- Mo1 Ni1 (P4/mmm): DFT (PBE) (remark: without LO-TO splitting) highest zone-center phonon 234 cm⁻¹